DFT results

Compound & Space group & Case & Theory & Remark & Result & experimental value \\
\hline
Cu2CrS4 & I-42m & ultrathin sheet, 2-layer & DFT-HSE06 & - & electron affinity χ 4.77 eV & - \\
Cs2NiBrCl5 & I4mm & I substituting for Cl (site 1 of 2), 20% I & PBEsol+DMFT & - & highest long-lived on-site d-electron moment in the paramagnetic (PM) phase 0.000 μ_B; largest instantaneous d-shell magnetic moment 0.952 μ_B & - \\
KZn4P3 & R-3m & - & sX-LDA & - & calculated energy gap 1.00 eV & - \\
MgAg3In3 & R-3 & - & optPBE-vdW & doubtful: it includes the strain energy of another functional's geometry & formation energy from the elements -0.03 eV/atom & - \\
CoPt2Pd & P4/mmm & (110)-oriented surface, d_slab = 3.8 Å & DFT-PBEsol & - & magnetic moment per atom 0.76 Bohr magnetons per atom & - \\
Ti3VAl2C2 & P-3m1 & - & DFT-r2SCAN & - & lattice parameter a 3.007 angstrom; c 27.15 angstrom & - \\
Hf2Ge & I4/mcm & (101)-oriented surface, d_slab = 4.1 Å & DFT-PBEsol & - & surface formation energy 2.14 J/m2 & - \\
layered perovskite Rb2NiF4 & - & Cu substituting for Ni, sublattice concentration 1/4 & DFT-r2SCAN & - & calculated largest gap near EF 1.770 eV; calculated highest occupied to lowest unoccupied eigenvalue gap 0.953 eV & - \\
Ca3AuIn3Si2 & P-62m & - & v2-sregTM & - & near-Fermi-level density of states (DOS, window half-width ≈ 0.4 eV) 0.235 states/eV per atom & - \\
Hf2TiGeO8 & Pmmm & neutral Hf-site vacancy (site 1 of 2), 36 atoms per supercell, pure elements as reference & DFT-PBEsol & - & ΔEf 15.88 eV & - \\
Cd2ZnSe3 & Imm2 & Cu substituting for Cd, sublattice concentration 1/10 & DFT-r2SCAN & - & substitution energy E_sub 1.73 eV & - \\
MgLa2SnO6 & R-3 & Hf substituting for La, sublattice concentration 1/6 & rSCAN & - & total magnetization of the cell 1 μ_B; highest spin moment of any atom 0.354 μ_B & - \\
chalcopyrite copper indium diselenide & - & S substituting for Se, sublattice concentration 1/16 & DFT-HSE06 & - & calculated largest gap near EF 0.798 eV; calculated highest occupied to lowest unoccupied eigenvalue gap 0.798 eV & undoped CuInSe2 (I-42d): band gap 1.03 eV \\
Sr2PtNiO6 & R-3 & neutral Pt antisite on the Ni site, 40 atoms per supercell, pure elements as reference & DFT (LDA) & doubtful: it includes the strain energy of another functional's geometry & ΔEf 0.26 eV & - \\
Ge3SSeTe & Cm & (010) surface, 9.9 Å film & DFT-r2SCAN & - & electron affinity χ 4.10 eV & - \\
Bi2Sb2Se3Te3 & C2/m & neutral F interstitial, 30 atoms per supercell, pure elements as reference & r2SCAN+D3(BJ) & doubtful & ΔEf -2.07 eV & - \\
YAuSi & P-6m2 & (11-20)-oriented surface, d_slab = 4.3 Å & DFT-r2SCAN & - & near-Fermi-level density of states (DOS, window half-width ≈ 0.2 eV) 0.840 states/eV per atom & - \\
Rb2PdCl3I & Amm2 & - & DFT-HSE06 & - & formation energy from the elements -1.47 eV/atom & - \\
BaLaZn2Si2 & P-3m1 & Rb substituting for Ba, doped with 11.1% rubidium & DFT-r2SCAN & - & near-Fermi-level density of states (DOS, window half-width ≈ 0.4 eV) 0.423 states/eV per atom & - \\
AuInTe2 & Pbcn & neutral Li interstitial, 32-atom simulation cell & HSE06+D3(BJ) & - & calculated largest gap near EF 1.549 eV; calculated highest occupied to lowest unoccupied eigenvalue gap 0.000 eV & - \\
Fe2Pd2Ni3Pt3 & P1 & - & PET-OMat-S (machine-learned potential) & - & compression modulus 105 GPa & - \\
SrCaF2 & R-3m & (10-10)-oriented surface, d_slab = 11.8 Å & PET-MAD-S 1.6 (machine-learned potential) & - & surface formation energy 0.61 J/m2 & - \\
AgAuGa2Se4 & I-4 & Cd substituting for Ag, 1 in 5 & DFT-HSE06 & doubtful: it includes the strain energy of another functional's geometry & substitution energy E_sub 0.45 eV & - \\
cadmium diarsenide & I4_122 & Ca substituting for Cd, sublattice concentration 1/16 & DFT-HSE06 & - & substitution energy E_sub -1.61 eV & - \\